Computed values

formula & space group & system & method & remark & result \\
\hline
Mg3SSe2 & I-4m2 & - & r2SCAN meta-GGA & - & elastic modulus C$_{33}$ 66.59 GPa; elastic modulus C$_{44}$ 27.73 GPa; Voigt-Reuss-Hill Poisson ratio ν$_{VRH}$ 0.342; longitudinal acoustic velocity (polycrystalline average) 5.199 km/s; speed of sound (shear waves, polycrystal) 2.546 km/s; elastic-constant Debye temperature T$_D$ 291.5 K \\
ordered Hf$_{0.25}$Ti$_{0.75}$O$_2$ & P2, monoclinic & - & DFT (PBEsol) & - & calculated bandgap energy 2.75 eV \\
ordered In$_{0.25}$Ga$_{0.75}$Te & P3m1, trigonal & - & PBE+D3(BJ) & - & elastic modulus C$_{33}$ 33.14 GPa; elastic modulus C$_{44}$ 11.60 GPa; Voigt-Reuss-Hill Poisson ratio ν$_{VRH}$ 0.240 \\
Al$_5$HgCu$_3$Mn$_3$ & P4mm, tetragonal & - & DFT (PBEsol) & doubtful & c-axis lattice parameter 19.99 Å \\
AgNi$_2$Pt$_6$Fe$_3$ & C2/m, monoclinic & (010) plane strained biaxially by -1.2% & EAM (force field) & - & V/N 13.1 A^3/atom \\
Al5BN6 & P3m1 & - & HSE06 hybrid DFT & - & calculated bandgap energy 5.54 eV \\
chalcopyrite MgSiN$_2$ & - & +1.6% strain along the [001] axis, no transverse cell relaxation & DFT (PBEsol) & - & E$_{strained}$ − E$_{unstrained}$ 1.650 meV per atom; σ$_{uniaxial}$ (tensile > 0) 3.101 GPa \\
YNaF$_4$ & R-3m, rhombohedral & - & DFT (PBEsol) & without LO-TO splitting & highest phonon wavenumber at q = 0 (without LO–TO splitting) 454 cm⁻¹ \\
MnSiN$_2$ & Pna2$_1$, orthorhombic & (001) plane strained biaxially by +3.6% & DFT (PBEsol) & - & first-shell Mn bond distance (max.) 2.125 Å; (001) out-of-plane strain -2.746 % \\
Co$_3$Rh$_3$MoTi & P4mm, tetragonal & - & PET-OMat-S (machine-learned potential) & without LO-TO splitting & highest phonon wavenumber at q = 0 (without LO–TO splitting) 247 cm⁻¹ \\
SnGeSb$_4$Te$_8$ & Cm, monoclinic & - & PBE+D3(BJ) & - & unit-cell edge length a 27.40 Å; unit-cell edge length b 4.284 Å; c-axis lattice parameter 7.427 Å; mass density 6.501 g cm⁻³; average nearest-neighbor distance ⟨d$_{NN}$⟩ 2.983 Å; β angle of the conventional unit cell 95.24 deg \\
Y2Lu5GaN8 & P4/mmm & - & r2SCAN meta-GGA & - & bulk modulus B 181 GPa \\